Calculated properties

[r²SCAN with HSE06 band edges] monoclinic Mg2TaN3 (magnesium tantalum nitride) (C2/m), chromium substitutional on magnesium, site 2d at 0 0.5 0.5 (remark: further charges may be stable): emission width at 300 K (electron capture at charge +2) = 0.46 eV
[r²SCAN with HSE06 band edges] monoclinic CaGeMg3N4 (Cm), magnesium monovacancy, site 2a at 0.79 0 0.15: emission width at 300 K (electron capture at charge -1) = 0.45 eV
[r²SCAN with HSE06 band edges] BiSnSbO6 (P312), Al on Sn's site (remark: further charges may be stable): emission width at 300 K (electron capture at charge 0) = 0.68 eV
[r²SCAN with HSE06 band edges] rhombohedral Lu3ScO6 (lutetium scandium oxide) (R-3), fluorine substitutional on oxygen, site 18f at 0.03 0.21 0.4: emission width at 300 K (hole capture at charge 0) = 0.67 eV
[r²SCAN with HSE06 band edges] orthorhombic BiMg2O6P (Pnma), tin substitutional on bismuth: emission width at 300 K (electron capture at charge 0) = 0.68 eV
[r²SCAN+rVV10 with HSE06 band edges] monoclinic LaSb3Te6 (P21/m), lanthanum interstitial (remark: further charges may be stable): emission width at 300 K (electron capture at charge +2) = 0.28 eV
[r²SCAN with HSE06 band edges] monoclinic Cu2MgSSe3Si (Cm), cobalt substitutional on magnesium: emission width at 300 K (hole capture at charge -1) = 0.24 eV
[HSE06 hybrid DFT] theta-Al2O3, aluminum monovacancy, site 4i at 0.09 0 0.3: emission width at 300 K (electron capture at charge -2) = 0.83 eV